Calculated properties

According to DD-PBE0 on HSE06 geometries, a La-on-Al substitution complexed with a Ge-on-Al substitution in α-Al₂O₃ (charge +2, spin 1/2, about C1 symmetry, nucleus: Al with 6 O at 1.78 to 2.03 Å, 1.99 Å from the atom with the most spin) has a quadrupole coupling eQVzz/h of ²⁷Al of -5.71 MHz and a net spin on the atom (in its Voronoi cell) of -0.008 electrons.
At the ωB97M-V/SMD//B3LYP-D4 level, the aqueous wet-etch step in which water breaks the Si-F bond of the post-halogen-etch silicon model cluster Si(SiH₃)₃-F (+6 explicit H2O, pure H2O, associative) (remark: this method missed its lab check) shows a Gibbs energy of the intermediate relative to the separated reactants (adduct, 25 °C) of 56.1 kJ/mol.
According to PBEsol, the Mg impurity on the (111) surface of Cu (Fm3̄m) (non-reconstructed (557) vicinal, terraces 12.4 Å across bounded by close-packed type-A steps (square-faceted risers), Mg line density 1 per 7.6 Å of step) (remark: the same calculation in r2SCAN+rVV10 missed its lab check) has a binding energy to the step (from its best terrace site to its best step site, positive if it gathers at steps) of 0.21 eV, a change in the step energy per length (on moving the Mg from the terrace to the step) of -28 meV/Å, a log10 of the ratio of its best step site's occupancy to its best terrace site's (dilute Boltzmann estimate at 25 °C) of 3.6, a log10 of the ratio of its best step site's occupancy to its best terrace site's (dilute Boltzmann estimate at 200 °C) of 2.3 and a log10 of the ratio of its best step site's occupancy to its best terrace site's (dilute Boltzmann estimate at 400 °C) of 1.6.
According to r²SCAN, Pt diffusing by the vacancy mechanism in Ti₂AlN (P6₃/mmc) (substituting for Al, as a complex with a vacant Al site) (remark: this method missed its lab check) has an activation energy of diffusion at a fixed vacancy concentration of 0.79 eV.